First-principles data

When the 197Au Mössbauer resonance in AgAuSnSe4 [Imma] is calculated with r2SCAN+rVV10, the quadrupole splitting ΔEQ of Au is 0.70 mm/s, the principal component of the electric field gradient at the gold site is 6.47 ×10²¹ V/m² and the Au quadrupolar asymmetry parameter ηQ is 0.36.

We ran DFT-r2SCAN on Pd3AuGa4 [R3] and found that its size of the Au NMR quadrupolar coupling CQ is 14.0 MHz and its highest Au NQR frequency is 6.98 MHz.

We ran r2SCAN+U on tavorite-type Fe(SO4)F [C2/c] (absolute temperature 300 K) and found that its median group velocity vg of the heat carriers in the most thermally resistive direction is 1.7 km/s and its median relaxation time of heat-carrying phonons along the lowest-κ direction is 4.7 ps.

When a configurationally random alloy of ZnV1.75Al0.25O4 [I4_1/a] is calculated with r2SCAN+U, the spin magnetisation per atom is 0.00 μ_B/atom.

We ran DFT-r2SCAN on the CrSi/Si (111) metal-semiconductor junction, with Ti segregation and found that its interface energy is 0.33 J m-2.

We ran DFT-r2SCAN on Ti4Rh3Pt2 [C2/m] and found that its principal component of the electric field gradient at the platinum site is 19.9 ×10²¹ V/m² and its Pt quadrupolar asymmetry parameter ηQ is 0.18.

When Sc2NiPt [Amm2] is calculated with DFT-r2SCAN, the principal component of the electric field gradient at the platinum site is -22.5 ×10²¹ V/m² and the Pt quadrupolar asymmetry parameter ηQ is 0.35.

When the 193Ir Mössbauer resonance in Sr2IrCuGa4 [Amm2] is calculated with DFT-r2SCAN, the quadrupole splitting ΔEQ of Ir is 2.56 mm/s, the principal component of the electric field gradient at the iridium site is 16.6 ×10²¹ V/m² and the Ir quadrupolar asymmetry parameter ηQ is 0.02.